| compound | system | functional | remark | result |
|---|---|---|---|---|
| alpha-cristobalite SiO2 (101) surface carrying 4.9 × 10¹⁴ single silanols/cm² | band of the O-H stretch of weakly hydrogen-bonded OH bonded to Si (2 modes per cell) at the reacting site after the step O-H* + Si(nPr)Cl3 → O-SiCl3* + C3H8, in-plane cell area of 1.6 nm² | DFT (PBEsol) | the product may have lower forms | mean length of the stretching bonds 0.979 Å |
| otherwise H-covered Si(110) | band of the Si-Cl stretch of Cl bonded to Si (mixed with the motion of the slab's own bonds; one mode per cell) at the reacting site before the step Cl* + H* → HCl(g) (at two bonded surface atoms (Si-Cl and Si-H)), 1.3 nm² cell | rev-vdW-DF2 | - | mean length of the stretching bonds 2.109 Å |
| bare AlN(10-10) | band of the antisymmetric C-H stretch of CH3 bonded to N (4 modes per cell) at the reacting site after the step SiMe3(NMe2) → SiMe3* + NMe2*, in-plane cell area of 0.9 nm² | DFT (PBEsol) | the product may have lower forms | mean length of the stretching bonds 1.113 Å |
| β-Si3N4(0001) with 6.0 NH2 and 6.0 NH per nm² | band of the antisymmetric C-H stretch of CH3 bonded to O (5 modes per cell) at the reacting site after the step N-H* + Hf(OMe)4 → N-Hf(OMe)3* + MeOH, 1.5 nm² cell | rev-vdW-DF2 | the product may have lower forms | mean length of the stretching bonds 1.109 Å |
| clean Ru(0001) | band of the antisymmetric Mo-F stretch of F bonded to Mo and Ru (one mode per cell) at the reacting site after the step MoF6 → MoF5* + F*, in-plane cell area of 1.0 nm² | DFT (PBEsol) | the product may have lower forms | mean length of the stretching bonds 1.985 Å |
| hydroxylated m-HfO2(-111) with 2.3 terminal and 2.3 bridging OH groups per nm² | band of the symmetric W-F stretch of F bonded to W (mixed with the bend of OH bonded to two Hf; one mode per cell) at the reacting site after the step O-H* + WF6 → O-WF5* + HF, in-plane cell area of 1.3 nm² | rev-vdW-DF2 | the product may have lower forms | mean length of the stretching bonds 1.861 Å |
| hydroxylated α-Al2O3(0001), with 15.3 bridging OH per nm² | band of the Mo-Cl stretch of Cl bonded to Mo (2 modes per cell) at the reacting site after the step O-H* + MoCl5 → O-MoCl4* + HCl, 1.4 nm² cell | r2SCAN+rVV10 | the product may have lower forms | mean length of the stretching bonds 2.336 Å; Cartesian force constant between the bond's two atoms (along the bond) 9.6 eV/Å² |